Computed values

AM05 predicts that In at the Cu position (In(Cu)) in 2H beta-CuCNS (substituted fraction x = 1/18) (remark: doubtful: it includes the strain energy of another functional's geometry) has a substitutional energy of 0.7 eV.

r2SCAN-L gives Sb at the Al position (Sb(Al)) (site 1 of 3) in WAl5 (P6_322) (substituted fraction x = 1/30) (remark: doubtful: it includes the strain energy of another functional's geometry) a substitutional energy of 2.2 eV.

r2SCAN meta-GGA gives Zn at the In position (Zn(In)) in InAu2Sb (Pm) (substituted fraction x = 1/8) a substitutional energy of 0.4 eV.

HSE06 hybrid DFT gives Na substituting for Ti in Ti2C (I41/amd) (1 in 16) a substitutional energy of 4.4 eV.

DFT-LDA predicts that Co at the Ru position (Co(Ru)) in NaBa3RuO6 (R-3c) (substituted fraction x = 1/4) (remark: not the ground state; doubtful: it includes the strain energy of another functional's geometry) has a substitutional energy of 1.5 eV.

r2SCAN meta-GGA gives Ga at the Sn position (Ga(Sn)) in PbSnS2 (P-1) (substituted fraction x = 1/8) (remark: doubtful: the cells may differ in a second way, such as a distortion that only some of them made, so their differences needn't come from the stated change) a substitutional energy of 0.2 eV.

r2SCAN+D3(BJ) gives Be at the Te position (Be(Te)) (6-fold site) in rhombohedral arsenic tritelluride (substituted fraction x = 1/21) a substitutional energy of 2.5 eV.

HSE06 hybrid DFT predicts that In at the Hg position (In(Hg)) in HgSbTeI (Cm) (substituted fraction x = 1/6) (remark: doubtful: it includes the strain energy of another functional's geometry) has a substitutional energy of 0.5 eV.

DFT (PBEsol) gives Al substituting for B in CuBSSe (I212121) (1 in 10) a substitutional energy of -1.3 eV.

DFT (PBEsol) predicts that Ba at the Cs position (Ba(Cs)) in Cs2VCl4Br2 (I4/mmm) (substituted fraction x = 1/8) has a substitutional energy of -2.6 eV.

AM05 gives N substituting for O (site 11 of 14) in La2Si2O7 (P1) (1 in 28) (remark: doubtful: it includes the strain energy of another functional's geometry) a substitutional energy of 5.3 eV.

PET-OMAD-S (machine-learned potential) gives N substituting for S (site 2 of 2) in La8As3PS4 (R-3m) (1 in 8) a substitutional energy of 2.1 eV.

HSE06 hybrid DFT predicts that Co substituting for Pd in Pd2In3 (P-3m1) (1 in 12) has a substitutional energy of 2.5 eV.

r2SCAN meta-GGA gives Sb at the Te position (Sb(Te)) (site 6 of 7) in Mo3VSeTe7 (P3m1) (substituted fraction x = 1/21) (remark: doubtful: it includes the strain energy of another functional's geometry) a substitutional energy of 1.2 eV.

r2SCAN+rVV10 gives Li at the Ag position (Li(Ag)) in delafossite silver indium oxide (R-3m) (substituted fraction x = 1/7) a substitutional energy of -2.2 eV.

DFT (PBEsol) gives Nb at the Sc position (Nb(Sc)) in ScTiCo2 (P4/mmm) (substituted fraction x = 1/8) a substitutional energy of 0.9 eV.

PBEsol+D3 predicts that As at the Hg position (As(Hg)) in Cd2HgSe3 (Imm2) (substituted fraction x = 1/5) (remark: doubtful: it includes the strain energy of another functional's geometry) has a substitutional energy of 1.8 eV.

PET-OMAD-S (machine-learned potential) gives Ca at the Sr position (Ca(Sr)) (8-fold site) in Sr3Mg4La (P4/mmm) (substituted fraction x = 1/12) a substitutional energy of -0.1 eV.

MACE-MPA-0 (machine-learned potential) predicts that I at the Te position (I(Te)) (site 1 of 2) in SnTe2 (tin ditelluride) (P6_3mc) (substituted fraction x = 1/16) (remark: doubtful: it includes the strain energy of another functional's geometry) has a substitutional energy of -0.7 eV.

vdW-DF3-opt1 gives Au at the Hg position (Au(Hg)) in Ag2HgSiS4 (Pmn2_1) (substituted fraction x = 1/4) (remark: doubtful: it includes the strain energy of another functional's geometry) a substitutional energy of 1.0 eV.

SevenNet-0 (machine-learned potential) predicts that Au at the Pt position (Au(Pt)) (next to 8 Al, 1 Cu, 4 Ni and 1 Pt) in Pt2Ni3CuAl6 (Cm) (substituted fraction x = 1/6) has a substitutional energy of 1.4 eV.

r2SCAN+D3(BJ) gives H at the O position (H(O)) (site 1 of 4) in Mg2SiO4 (magnesium orthosilicate) (Cmc2_1) (substituted fraction x = 1/24) a substitutional energy of 7.4 eV.

MACE-MPA-0+D3(BJ) (machine-learned potential) predicts that Tl substituting for Al in Nb3Al2C (P4132) (1 in 8) has a substitutional energy of 1.4 eV.

r2SCAN meta-GGA gives Mo substituting for W in Cr2Ti2WC5 (R-3m) (1 in 4) a substitutional energy of -0.1 eV.

DFT (PBEsol) predicts that Fe at the Mn position (Fe(Mn)) (site 1 of 2) in Mn3Ge (I4/mmm) (substituted fraction x = 1/24) has a substitutional energy of 0.3 eV.

r2SCAN meta-GGA predicts that Al substituting for Fe in Fe2PtNi (I4/mmm) (1 in 16) (remark: doubtful) has a substitutional energy of -1.2 eV.

HSE06 hybrid DFT predicts that Sn at the Sb position (Sn(Sb)) (next to 3 Al and 1 Ga) in Ga3Al5As6Sb2 (Cm) (substituted fraction x = 1/6) (remark: doubtful: it includes the strain energy of another functional's geometry) has a substitutional energy of 1.2 eV.

DFT (PBEsol) gives B substituting for Si in BeAg2SiS4 (I-4) (1 in 5) a substitutional energy of 1.7 eV.

mBEEF predicts that Pd substituting for V in D022 VAl3 (I4/mmm) (1 in 9) has a substitutional energy of -0.3 eV.

BEEF-vdW predicts that Ca at the Zr position (Ca(Zr)) in rock salt zirconium monocarbide (Fm-3m) (substituted fraction x = 1/16) (remark: doubtful: it includes the strain energy of another functional's geometry) has a substitutional energy of 4.2 eV.

DFT (PBEsol) predicts that Pb at the Ge position (Pb(Ge)) (site 3 of 3) in Sr4SiGe3 (Pmm2) (substituted fraction x = 1/12) has a substitutional energy of 0.4 eV.

DFT (PBEsol) predicts that Cd substituting for In in InGa3PAs3 (R3m) (1 in 4) has a substitutional energy of 0.5 eV.